Computed values

Q: What does r²SCAN give for Y3CoPt in No. 14?
A: The net magnetic moment μ is 0.00 μB per atom.

Task: estimate the r2SCAN+rVV10 result for ZrTi2Te4 in No. 12.
Answer: DOS(E_F) 0.45 per eV per atom

Q: What does r2SCAN + SOC give for spinel ZnSc2S4?
A: The depth of the split-off band below the valence-band maximum is 0.088 eV, the valence-band spin splitting is 0.00 meV, the spin-splitting parameter α of the valence band is 0.00 eV Å, the CB spin splitting is 0.00 meV and the linear spin-splitting coefficient of the conduction band is 0.00 eV Å.

Task: estimate the r2SCAN + SOC result for CsLaHgTe3 in Cmcm.
Answer: valence-band spin splitting 0.00 meV, spin-splitting parameter α of the valence band 0.00 eV Å, CB spin splitting 0.00 meV and linear spin-splitting coefficient of the conduction band 0.00 eV Å

Task: estimate the r²SCAN result for Mg4Pt2AgAu in R-3m.
Answer: first-neighbor distance r(Mg–Au) 2.76 Å, first-neighbor distance r(Mg–Pt) 2.76 Å and first-neighbor distance r(Mg–Ag) 2.78 Å

Task: estimate the r²SCAN result for the 193Ir Mössbauer resonance in Sc2TiIr3 in No. 65.
Answer: ⟨δ⟩ relative to Ir metal 1.29 mm/s

Task: estimate the r2SCAN+U+rVV10 result for TiI2Cl in No. 63.
Answer: electron density-of-states effective mass 3.7 m0, effective conduction band density of states (300 K) 1.8e+20 cm^-3, splitting between the lowest CB and the next like-spin CB 0.00 eV, hole effective mass 4.0 m0, hole density-of-states effective mass 8.6 m0 and effective density of states in the valence band at room temperature 6.3e+20 cm^-3

Q: What does r²SCAN give for CuPt-type In0.5Ga0.5P?
A: The effective mass of electrons in the (001) plane is 0.11 m0 and the m_e* along c is 0.19 m0.
In experiments on In0.5Ga0.5P (partially ordered, R3m), the electron mass is 0.08 m_e (film, from linear shift of interface free-electron to acceptor line in GaAs/In0.5Ga0.5P heterostructure, magneto-photoluminescence).

Task: estimate the r2SCAN+rVV10 result for BaMgCdCl6 in No. 163.
Answer: average Ba Bader charge 1.65 e, average Mg Bader charge 1.74 e, average Cd Bader charge 1.24 e and average Cl Bader charge -0.77 e

Task: estimate the r²SCAN result for Ba8Hf3Sb4O24 in No. 139.
Answer: ab-plane hole mass 2.1 m0 and m_h* along c 31 m0

Task: estimate the r²SCAN result for Nb2RhPd6 in No. 12.
Answer: reflectance trough wavelength 660 nm and minimum reflectance of the dip 59 %

Task: estimate the r²SCAN result for Na4PbGe2S6 in C2.
Answer: electron density-of-states effective mass 0.95 m0, effective conduction band density of states (300 K) 2.3e+19 cm^-3, energy of the next conduction band above the lowest one 0.78 eV, hole effective mass 1.1 m0, hole density-of-states effective mass 2.2 m0 and effective density of states in the valence band at room temperature 8.2e+19 cm^-3

Task: estimate the r²SCAN result for Sc2Pd3Al in No. 164.
Answer: first-neighbor distance r(Pd–Al) 2.70 Å and first-neighbor distance r(Sc–Pd) 2.72 Å

Task: estimate the r²SCAN result for CsH3P2O7·H2O in No. 2.
Answer: ΔH_f -1.78 eV atom⁻¹

Q: What does r²SCAN give for SrY2S3 in No. 71?
A: The DOS(E_F) is 0.35 per eV per atom.

Q: What does r²SCAN give for Y8RuGa2 in No. 12?
A: The DOS(E_F) is 0.65 per eV per atom.